Simulation summary

Within DFT (r2SCAN), neutral interstitial Tl in ThTl2F6 (P-62m, No. 189) (27-atom cell) (remark: doubtful: the k-mesh, or the interpolation on it, may be too coarse) is found to have a net μ_spin per cell of 0.333 Bohr magnetons and a maximum local spin moment of 0.041 Bohr magnetons.

Within DFT (r2SCAN), ordered In0.5Al0.5As0.5Sb0.5 (P3m1, No. 156) is found to have a computed maximum gap around the Fermi energy of 0.349 eV and a computed energy gap between occupied and unoccupied states of 0.349 eV.

Within rev-vdW-DF2, substitutional Al on the Sn site in ordered Sn0.125Si0.875 (P2_1/m, No. 11) (12.5% Al) is found to have a DOS near E_F (about ±0.4 eV) of 0.132 states/eV per atom.

Pt substituting for Ag in La2AgCu3Al4 (P-4m2) (1 in 4) was studied in OFR2 (remark: doubtful: it includes the strain energy of another functional's geometry), where its substitution energy E_sub equals -1.86 eV.

Mg2Hg4MnZnTe8 (I-42m, No. 121) was studied in BEEF-vdW, where its maximum local spin moment equals 4.254 Bohr magnetons.

Substitutional Cr on the Mn site in MnFeCo3Ni3 (Pmmm, No. 47) (1 in 4) was studied in DFT (PBEsol) (remark: doubtful), where its DOS near E_F (about ±0.4 eV) equals 1.163 states/eV per atom, its degree of spin polarisation around E_F equals -7.42 %, its net μ_spin per cell equals 37.39 Bohr magnetons and its maximum local spin moment equals 2.744 Bohr magnetons.

The (110) surface of TaCoAl2 (P4/mmm) (12.0 Å film) was studied in DFT (r2SCAN), where its workfunction equals 4.48 eV.

A sheet of ZrBrCl (R3m) (3 layers) was studied in r2SCAN+D3(BJ) (remark: doubtful), where its electron affinity (EA) equals 3.78 eV.